First-principles data

Compound  Space group  System  lab value  Method  Remark  Result
YAlGa2N4  Cm  -  -  PBE  doubtful  reciprocal of the direction-averaged inverse hole effective mass 0.846 m_0
SnGe  I-4m2  -  -  PET-OMat-S (machine-learned potential)  -  heat of formation 0.16 eV per atom
Li2Y  Fd-3m  -  -  PBEsol  -  heat of formation 0.12 eV per atom
wurtzite ZnSe  P63mc  -  band gap 2.83 eV (wurtzite)  GW (G0W0@PBE)  -  calculated energy band gap 2.65 eV
FePd  Pm-3m  -  -  MACE-MPA-0 (machine-learned potential)  not the ground state  V/N 14.4 Å³/atom
NiCuAl2  P4/mmm  -  -  SevenNet-0 (machine-learned potential)  doubtful: it relaxed to a cell whose proportions differ from the given one's by over 8%  elastic stiffness c44 43.73 GPa; isotropic Poisson ratio (VRH) 0.420; longitudinal sound velocity v_l (polycrystalline) 5.683 km/s; polycrystalline transverse sound velocity 2.114 km/s; Debye temperature from elastic constants 305.4 K
Ti5Se4  I4/m  -0.75% isotropic strain within the (001) plane  -  PBE  -  V/N 18.1 Å³/atom
In2GaAlO6  P-6m2  -2.25% isotropic strain within the (0001) plane  -  PBE+D3  -  effective mass of electrons 0.25 m_0
LuAl3O6  R3  -  -  WC  doubtful: it includes the strain energy of another functional's geometry  heat of formation -3.22 eV per atom
ReSTe  F-43m  -  -  PBEsol  -  B_0 81 GPa
SnMgO2  -  freestanding sheet, in the SnCdO2 lattice  -  HSE06@PBE  -  calculated lowest direct band-gap energy E_dir 4.006 eV
AlB2-type TaB2  -  +1.5% isotropic strain within the (0001) plane  -  LDA  -  lowest ω_opt(Γ) (< 0 if imaginary) 406.8 cm^-1
Ba2SrTi3O9  P4mm  +1.6% isotropic strain within the (001) plane  -  LDA  -  (001) out-of-plane strain -1.262 %
Na2O  Fm-3m  shear strain of +1.5% between the [001] and [110] directions  -  MACE-MPA-0 (machine-learned potential)  -  strain energy E_s 0.206 meV/atom; shear stress 0.303 GPa
K2TaNbO6  P4mm  -  -  GW (G0W0@PBE)  -  calculated lowest direct band-gap energy E_dir 3.576 eV
GaS  P63/mmc  -  GaS (hexagonal, P63/mmc): formation enthalpy -209.2 kJ/mol, or -1.084 eV/atom (298 K)  vdW-DF-cx  -  heat of formation -0.58 eV per atom
Al2Cu  P-3m1  +2% isotropic strain within the (0001) plane  -  EAM (force field)  -  lowest ω_opt(Γ) (< 0 if imaginary) 144.2 cm^-1
SnZn2S3  P3m1  -  -  PBEsol  -  reciprocal of the direction-averaged inverse hole effective mass 0.508 m_0
Al2AsSb  P-4m2  +2% isotropic strain within the (001) plane  -  revPBE  -  effective mass of electrons 0.10 m_0
HfZr2Nb2N5  Immm  +3% biaxial strain in the (001) plane, other dimensions held  -  PET-OMat-S (machine-learned potential)  -  strain energy E_s 35.66 meV/atom; mean in-plane normal stress in the tension-positive convention 15.49 GPa
Sr3FeIr2O9  Cmcm  -  -  PBE+U  -  total magnetic moment per atom 0.00 Bohr magnetons per atom
TaNbVN3  P-6m2  P-6m2 order with 14% unlike pairs  -  r²SCAN  doubtful: it includes the strain energy of another functional's geometry  heat of formation -1.32 eV per atom
NiFe2  Fm-3m  -  -  WC  -  total magnetic moment per atom 2.11 Bohr magnetons per atom
HfZrS2Se2  -  sheet, +0.75% biaxial strain in its plane  -  PBEsol  -  CBM depth below vacuum 5.23 eV